Simulation summary

Q: What does mBJ give for HfZrN2O [Cm] (+1.5% biaxial strain in the (010) plane)?
A: The hole mass (harmonic mean over directions) is 1.169 m_e.

Q: What does PBEsol give for SnGe₅N₈ [Pm, No. 6] (remark: doubtful)?
A: The hole mass (harmonic mean over directions) is 4.591 m_e.

Q: What does rSCAN give for α-GeSe (+1.5% uniaxial strain along [001])?
A: The hole mass (harmonic mean over directions) is 1.002 m_e.

Task: estimate the PBE result for MgSiAs₂ [Pna2₁, No. 33].
Answer: hole mass (harmonic mean over directions) 0.274 m_e, shear modulus (Hill average) 27.68 GPa, Young's modulus (Hill average) 71.66 GPa, Poisson's ratio (Hill average) 0.294 and longitudinal speed of sound in a polycrystal 5.230 km/s